{"compound": "Rh-Pd-Zn compound Rh2PdZn3", "space_group": "P4/mmm, no. 123", "method": "r²SCAN+D3(BJ)-ATM", "mean atomic volume [Å³ per atom]": 13.4}
{"compound": "ordered Sn0.125Si0.875", "space_group": "I-42m, no. 121", "system": "P = 2 GPa", "method": "DFT-r2SCAN", "lattice constant a [angstrom]": 5.537, "length of lattice vector c [angstrom]": 11.05, "ρ [g/cm³]": 3.091, "average nearest-neighbor distance [angstrom]": 2.365, "d_min(Sn–first shell) [angstrom]": 2.543, "maximum distance from Sn to its first-shell neighbors [angstrom]": 2.543}
{"compound": "calcium niobium oxide (Ca3NbO4)", "space_group": "P2/c, no. 13", "method": "DFT-HSE06", "remark": "doubtful: a missing or small moment may come from starting with too little spin, or none", "calculated energy band gap [eV]": 0.00}
{"compound": "Ti3C2Ga", "space_group": "P6_3/mmc, no. 194", "method": "DFT-HSE06", "remark": "doubtful: it includes the strain energy of another functional's geometry", "formation energy per atom [eV atom⁻¹]": -0.98}